Calculated properties

Within ωB97M-V//ωB97X-D3(BJ), gaseous C2F5CH=CH2 (name: 3,3,4,4,4-pentafluoro-1-butene) is found to have a C 2p AO contribution to the ionized MO (vertical ionization) of 91 % and a r_rms of the orbital vacated on vertical ionisation of 1.4 Å.

the aqueous cleavage of the Si-O bond of Si(CH3)(OH)2-OSiH3 (a cluster model of a low-k organosilicate) by HF with acetic acid (3 additional explicit water molecules, 1 M preassociated etchant, associative pathway) was studied in r²SCAN-D4/SMD//B3LYP-D4 (remark: this method missed its lab check; in ωB97M-V/SMD it lies below a neighboring minimum, so is no barrier from that side), where its ΔG of TS2 vs. separated reactants (H transfer, 25 °C) equals 39.3 kJ/mol.

Within harmonic transition-state theory on optB88-vdW//rev-vdW-DF2, the reaction CH3NH2* → CH2NH2* + H* on Ru/Si-terminated CsCl-type RuSi(110) (remark: the same calculation in rev-vdW-DF2 missed its lab check on barriers) is found to have a lg(k_fwd/s⁻¹) at 200 °C of -0.5, a lg(k_fwd/s⁻¹) at 300 °C of 1.7, a lg(k_fwd/s⁻¹) at 400 °C of 3.3, a log10(k_rev/s⁻¹) at 300 °C, per site at unit coverages of 6.3 and a log10 of the reactive sticking probability at 300 °C of -5.6.

The band of the antisymmetric deformation of CH3 bonded to three Ru (the lower in wavenumber of 2 such; one mode per cell) at the reacting site before the step Me* + H* → CH4 (earlier: CH4 dissociates at a bond to H) on pristine Ru(0001) (A_cell = 1.0 nm²) was studied in DFT-PBEsol (remark: not checked against measurements), where its surface-normal component of the infrared intensity per cell equals 0.3 km/mol.

Within r²SCAN on HSE06 geometries, a Zn vacancy defect (VZn) in GaInO4Zn [P2/m] (Ga and Zn ordered in rows, charge +1, spin 1/2, about C1 symmetry, nucleus: O with 1 O at 1.32 Å, 1 Ga at 2.03 Å and 1 Zn at 2.18 Å, 1.32 Å from the atom with the most spin) (remark: the state is in doubt; in a test radical the isotropic part was over 25% off the all-electron value) is found to have an isotropic part of the ¹⁷O hyperfine tensor of -54.1 MHz and an axial component of the ¹⁷O hyperfine tensor, (A∥ − A_iso)/2 of -60.3 MHz.

Within B3LYP-D4/C-PCM, the aqueous cleavage of the P-O bond of PO(OH)2-OSi(OH)3 (a cluster model of phosphosilicate glass) by HF (3 further explicit waters, etchant at 1 mol/L, associative path) (remark: this method missed its lab check) is found to have a ΔG at 25 °C from the lower to the upper of the two points defining the ωB97M-V barrier of 128.6 kJ/mol.

Within r²SCAN with semicore states, an In atom (bonded to 6 O at 2.04 to 2.38 Å) in amorphous indium-gallium oxide (1:1 In:Ga) (quenched structure 3, no defects) (remark: such values missed their lab check, which had only other elements; a learned potential made the glass) is found to have a ¹¹⁵In NMR quadrupolar coupling parameter C_Q of 268 MHz.

AlN (wurtzite), Zn content 4.17% and Ge content 4.17% of cation sites (σ = 0, single SQS configuration, Al44Zn2Ge2N48) was studied in r²SCAN+rVV10 (remark: this method missed its lab check), where its piezoelectric coupling coefficient kt^2 equals 6.1 %.

The reaction [C2H5O]* + Ru(tmm)(CO)3 → [C2H5O]Ru(tmm)(CO)2* + CO (Ru(tmm)(CO)3 = tricarbonyl(trimethylenemethane)ruthenium) at a full inhibitor layer of ethanol (bound by EtOH + OH* → C2H5O* + H2O; 4.7 per nm²) on amorphous Ta2O5 with 4.7 OH per nm² (1.27 nm² cell, gas at 10 Pa) was studied in transition-state theory on r²SCAN+rVV10 (remark: not checked against measurements; from a constrained structure, not a true saddle; one patch of a glass that a learned potential made; the slab has a lower form; the true top may be higher; with estimated vibrations), where its log10 of the site-normalized net reaction rate in s⁻¹ at 150 °C, with competing channels neglected equals -20.3, its log10 of the site-normalized net reaction rate in s⁻¹ at 250 °C, with competing channels neglected equals -16.6 and its log10 of the site-normalized net reaction rate in s⁻¹ at 350 °C, with competing channels neglected equals -14.1.

Within DFT (LDA), h-BN-like bulk GaN (layers kept flat) with 8.33% cation-site Be and 8.33% anion-site O substitution (σ = 0, single SQS configuration, Ga44Be4N44O4) (remark: not checked against measurements) is found to have a lattice parameter a of 3.235 Å and a unit-cell edge c of 4.706 Å.

Within r²SCAN+rVV10, the reaction [C8H17O3P]H* + RuO4 → [C8H17O3P]ORuO2(OH)* at a full inhibitor layer of octylphosphonic acid (bound by OctPO3H2 + OH* → PC8H18O3* + H2O; 0.7 per nm²) on methylated amorphous SiO2 with 2.8 × 10¹⁴ Si-CH3/cm² and 1.4 × 10¹⁴ OH/cm² (SiOCH model) (slab cell with a surface area of 1.45 nm²) (remark: not checked against measurements; one patch of a glass that a learned potential made; the slab may have a lower form) is found to have a TS energy relative to separated reactants of 0.59 eV, an activation energy Ea referenced to the adsorbed state of 1.10 eV and a reaction energy to the adsorbed products, relative to the separated reactants of -1.53 eV.

A Ga vacancy defect (VGa) in monoclinic Ga2O3 (charge +2, spin 3/2, on the Ga site with 4 O at a mean 1.84 Å, about C1 symmetry, nucleus: Ga with 6 O at 1.90 to 2.11 Å, 1.98 Å from the atom with the most spin) was studied in DFT-HSE06 (remark: a lower, rearranged state exists; the state is in doubt; the ground state is unsure), where its ⁶⁹Ga quadrupolar coupling constant CQ equals 17.8 MHz, its asymmetry parameter of the electric-field-gradient (EFG) tensor equals 0.18, its spin density integrated over the atom's Voronoi cell equals -0.007 electrons, its PAW-sphere s spin population of the atom equals -0.005 electrons, its p-orbital spin population in the atom's PAW sphere equals -0.008 electrons and its atomic d spin population ρd (PAW sphere) equals 0.001 electrons.

substitutional S on the Si site 3.1 Å below the Ni-terminated δ-Ni2Si(100) surface (cell edges b₀ < a₀ < c₀) was studied in BEEF-vdW on rescaled rev-vdW-DF2 geometries (remark: the same calculation in rev-vdW-DF2 missed its lab check on pure metals), where its ΔE_seg (this site minus the equivalent site at 3.5 Å depth) equals -0.07 eV.

Within DFT (LDA), O-deficient, Cr-doped monoclinic ZrO2 (P21/c), 12.5% of cation sites holding Cr and 3.12% of O sites empty for charge neutrality (σ = 0, single SQS configuration, Zr28Cr4O62) (remark: not checked against measurements) is found to have a smallest of the three pseudocubic lattice parameters of 5.029 Å, a median of the three pseudocubic lattice parameters of 5.157 Å and a largest of the three pseudocubic cell lengths of 5.171 Å.

The reaction [C4H9S]* + MoF6 → F* + [C4H9S]MoF5 at a full inhibitor layer of butanethiol (bound by BuSH → C4H9S* + ½ H2; 5.6 per nm²), less one molecule per cell, on pristine (100) surface of TiN (1.78 nm² periodic slab, gas held at 10 Pa) was studied in transition-state theory on rev-vdW-DF2//r²SCAN+rVV10 (remark: not checked against measurements; from a constrained structure, not a true saddle; the adsorbed precursor is ionized, so this holds only at about one per cell; the products lie above the transition state; the reference layer relaxed to a lower form; the top may be a constrained point on the way into the layer; with estimated vibrations), where its log10 of the site-normalized net reaction rate in s⁻¹ at 250 °C, with competing channels neglected equals -5.0, its log10 of the site-normalized net reaction rate in s⁻¹ at 400 °C, with competing channels neglected equals 0.7 and its log10 of the site-normalized net reaction rate in s⁻¹ at 550 °C, with competing channels neglected equals 3.7.

A Zn atom (bonded to 4 O; 3.08 Å from the defect) at interstitial H (charge -1; as a hydroxyl; nearest metals Zn at 2.4 Å, Zn at 2.5 Å, Zn at 2.6 Å, In at 2.8 Å and Zn at 3.1 Å) in amorphous InGaZnO_x (In/Ga/Zn molar ratio 1/1/2) was studied in LAK on r²SCAN geometries (remark: such values missed their lab check; a learned potential made the glass; it may ionize in a larger cell; metals trap two of the electrons, and in HSE06 such forms are almost never as stable as charge +1), where its zinc-67 quadrupolar coupling C_Q equals 15.1 MHz.

Within r²SCAN-D4//ωB97X-D3(BJ), the reaction OsOCl2(g) → OsOCl(g) + Cl(g) (remark: not checked against measurements; includes a large, rough spin-orbit shift) is found to have a 0 K bond dissociation energy of 3.83 eV.

Within r²SCAN on r²SCAN+rVV10 geometries, a freestanding (011)-oriented ZrO2 thin film 8 cation layers thick, cut from the ferroelectric orthorhombic Pca2_1 phase (P along c, 1 Cl⁻ added to the P+ surface and 1 H⁺ to the P− surface per 38 Å²) (remark: not checked against measurements; sensitive to the arrangement of H) is found to have a vacuum level on the side the polarization points toward minus that on the opposite side of 2.64 eV.

Within r²SCAN-D4//ωB97X-D3(BJ), gaseous CoCl2(OH) (name: dichloro(hydroxo)cobalt) (remark: not checked against measurements) is found to have an IP_vert of 10.39 eV, an adiabatic ionization potential with rearrangement of the cation of 11.32 eV, an EA_v of 2.91 eV and an EA_ad of 3.17 eV.

Within PBEsol + non-self-consistent spin-orbit coupling on rescaled r²SCAN geometries, a freestanding 0.45 nm (100) film of AlIr [Pm-3m] (3 atomic layers, symmetric Al termination) is found to have a g(EF), electronic density of states per atom at the Fermi level of 0.685 states/(eV atom).

Within rev-vdW-DF2, *(CH3)3CNH → *(CH3)3CN + *H on TaSi2(10-12) (Si-terminated) is found to have a N-H bond length in the transition state (breaking bond) of 1.58 Å, a ν_imag of the transition state (magnitude, slab frozen) of 1356 cm-1, a net Bader charge on the adsorbate in the activated complex of -1.21 e and an E_ZPE(TS) − E_ZPE(IS) of -0.23 eV.

the reaction Al(CH3)2* + RhCl(CO)2* → Al(CH3)2Cl* + Rh(CO)2* on Rh(211) was studied in r²SCAN+rVV10//rev-vdW-DF2 (remark: the same calculation in rev-vdW-DF2 missed its lab check; the barrier may be far too high, as the path may not begin at the reactant's lowest pose; only an estimate, as no saddle converged; the slab's lower magnetic state isn't used; further bonds break past the saddle), where its energy barrier measured from the isolated adsorbed reactants equals 1.58 eV.

the reaction 20 CoSi2(s) + Co(iPr-amd)2(g) → Si3N4(s) + 21 CoSi(s) + 16 SiC(s) + 17 H2(g) (iPr-amd: N,N'-diisopropylacetamidinate) was studied in r²SCAN+rVV10//rev-vdW-DF2 (remark: this method missed its lab check, putting depositions too far uphill), where its ΔE_elec of reaction equals -9.68 eV, its Gibbs reaction energy at 200 °C, all gases at 1 bar each equals -20.98 eV, its Gibbs reaction energy at 300 °C, all gases at 1 bar each equals -22.57 eV and its Gibbs reaction energy at 400 °C, all gases at 1 bar each equals -24.15 eV.

Within r²SCAN + Boltzmann transport with electron-phonon scattering, alpha-Zr is found to have a phonon-limited electrical resistivity along a at 295 K of 42.8 micro-ohm cm, an electron-phonon resistivity at 295 K along [001] of 36.6 micro-ohm cm, an electron-phonon resistivity ρe-ph at 295 K (inverse of the orientationally averaged conductivity) of 40.5 micro-ohm cm and an electron mean free path λ at 295 K, from the ρλ product and the phonon-limited resistivity of 3.60 nm.

Within transition-state theory on r²SCAN+rVV10, the reaction O-H* + Ru(tmm)(CO)3 → O-Ru(CO)3(tmm·H)* (Ru(tmm)(CO)3 = tricarbonyl(trimethylenemethane)ruthenium) at a full inhibitor layer of trimethoxy(propyl)silane (bound by Si(nPr)(OMe)3 + H* → SiC5H13O2* + CH4O; 2.5 per nm²) on amorphous HfO2 with 6.7 OH per nm² (1.19 nm² cell, gas at 10 Pa) (remark: not checked against measurements; from a constrained structure, not a true saddle; one patch of a glass that a learned potential made; the final products' energy is unknown; with estimated vibrations) is found to have a log10 of the site-normalized net reaction rate in s⁻¹ at 150 °C, with competing channels neglected of -40.3, a log10 of the site-normalized net reaction rate in s⁻¹ at 250 °C, with competing channels neglected of -32.9 and a log10 of the site-normalized net reaction rate in s⁻¹ at 350 °C, with competing channels neglected of -27.9.

Within HISS, an O vacancy near the interface of Hf0.5Zr0.5O2/SiO2 on Si(001) (1.7 Å into the amorphous SiO2 from interface 3, the second interface of SiO2 with Hf0.5Zr0.5O2, at a site bonded to 2 Si, Fermi level at the VBM of Si, against O2 molecules) (remark: one site in one model; not converged with the cell's size; not checked against measurements) is found to have a formation energy, charge state +2 of 5.76 eV.

LaRh3Si2 [Imma] (r2SCAN structure, axes c < a < b) was studied in PBEsol + Boltzmann transport with a constant mean free path (remark: the same calculation in r2SCAN missed its lab check; so anisotropic that a polycrystal's value can lie far from the mean), where its nH(295 K) from the magnitude of the mean Hall coefficient equals 0.308 ×10²² cm⁻³ and its μH(295 K) per nm of mean free path equals 5.21 cm²/(V s).

a 4-layer stack of InSe in AbbA BccB CbbC BccB stacking (sites labeled bottom to top, uppercase for anions and lowercase for cations) was studied in rev-vdW-DF2 with spin-orbit coupling (remark: not checked against measurements), where its avg. ESP at layer 2 atoms minus avg. ESP at layer 1 atoms (bottom-up numbering) equals 9.0 mV, its avg. ESP at layer 3 atoms minus avg. ESP at layer 2 atoms (bottom-up numbering) equals -0.2 mV and its avg. ESP at layer 4 atoms minus avg. ESP at layer 3 atoms (bottom-up numbering) equals -18.9 mV.

Within PBE0-D3(BJ)//ωB97X-D3(BJ), the gas-phase dissociative electron attachment e⁻ + InMe2(nPr) → InMe2⁻ + nPr (remark: not checked against measurements) is found to have a thermochemical threshold Eth(0 K) of 1.24 eV.

the aqueous cleavage of the Si-O bond of SiF3-OSi(OH)3 (a cluster model of SiO2) by H2F3⁻ (3 further explicit waters, etchant at 1 mol/L, associative path) was studied in LC-ωPBE-D3(BJ)/SMD//B3LYP-D4 (remark: this method missed its lab check; in ωB97M-V/SMD it lies below a neighboring minimum, so is no barrier from that side), where its free energy of the H-transfer transition state TS3 relative to the isolated reactants at 25 °C equals -23.1 kJ/mol.

a Ge dangling bond (backed by two O and one Ge) near the interface of GeO2 on Ge(001) (model 2) (1.1 Å into the amorphous GeO2 from interface 1, total charge 0, reaction: Ge• + HF → Ge-F + H) was studied in RPBE (remark: one path at one site in one model; a route with other bond changes is lower; an end point may not be fully relaxed; more than one step, with one saddle converged; the path dips below its start; not checked against measurements), where its forward reaction barrier equals 1.76 eV.

the gas-phase reaction VBr4 + NH3 → VBr3(NH2) + HBr was studied in transition-state theory on r²SCAN-D4//ωB97M-V (remark: not checked against measurements; the barrier from the reactants' complex may be much higher), where its log10 k_eff (s⁻¹) per molecule at 100 Pa co-reactant pressure and 200 °C equals -2.8, its log10 k_eff (s⁻¹) per molecule at 100 Pa co-reactant pressure and 300 °C equals -1.8 and its log10 k_eff (s⁻¹) per molecule at 100 Pa co-reactant pressure and 400 °C equals -1.1.